- H at the Σ3 (111)[1-10] symmetric tilt grain boundary in bcc W, interstitial, 5.75 solute atoms per nm²: r²SCAN closest H-W approach 2.00 Å, Bader charge qB of the H impurity -0.44 e, dilation normal to the GB plane relative to the clean GB 0.06 Å